First-principles data

We ran HSE06-D3(BJ) on the band of the O-H stretch of OH bonded to Si (one mode per cell) at the reacting site after the step O-H* + SiMe3(NMe2) → O-SiMe3* + HNMe2 on α-cristobalite SiO2(101) with a single-silanol density of 4.9 nm⁻² (in-plane cell area of 1.6 nm²) (remark: such values missed their lab check in r2SCAN+rVV10; the product may have lower forms) and found that its band position (harmonic approximation) is 3887 cm⁻¹.